Simulation summary

| Crystal | Symmetry | Case | Theory | Lattice constant a [Å] | Unit cell dimension c [Å] | Density ρ [g/cc] | Average nearest-neighbor distance [Å] | Minimum first-shell coordination distance d_min of Pt [Å] | Maximum first-shell Pt–neighbour separation r_max [Å] |
|---|---|---|---|---|---|---|---|---|---|
| MnPt3 | P4/mmm | +1.6% biaxial strain in the (001) plane | PBEsol | 2.784 | 7.514 | 18.26 | 2.673 | 2.636 | 2.808 |